Calculated properties

A vanadium atom occupying a hafnium lattice site in HfO₂ in P4₂/nmc was studied in r2SCAN meta-GGA (remark: this charge state isn't settled), where its V site-projected magnetic moment inside the PAW augmentation sphere, defect charge 0 equals 0.96 μ_B, its V site-projected magnetic moment inside the PAW augmentation sphere, defect charge -1 equals 1.85 μ_B and its V site-projected magnetic moment inside the PAW augmentation sphere, defect charge -2 equals 2.63 μ_B.